SiN2O7 (P-1) / r2SCAN+rVV10 (remark: the magnetic order is undecided) / net magnetic moment μ 0.00 μ_B/atom
Au$_2$IrO$_3$ (Pm, no. 6) / r²SCAN / net magnetic moment μ 0.01 μ_B/atom
Na$_2$TcPb (P4/mmm, no. 123) / r²SCAN (remark: the magnetic order is undecided) / net magnetic moment μ 0.01 μ_B/atom
CaMnAl$_2$O$_6$ (P2$_1$/c, no. 14) / r2SCAN+U (remark: the magnetic order is undecided) / net magnetic moment μ 0.30 μ_B/atom
Fe3TiO6 (P1) / r2SCAN+U / net magnetic moment μ 0.40 μ_B/atom
ReRu$_3$Si$_4$ (R3, no. 146) / r²SCAN / net magnetic moment μ 0.00 μ_B/atom
LiV4TlC42S8 (P3) / GGA-PBEsol (remark: the magnetic order is undecided) / net magnetic moment μ 0.04 μ_B/atom
InNbWN$_4$ (R3, no. 146) / r²SCAN / net magnetic moment μ 0.00 μ_B/atom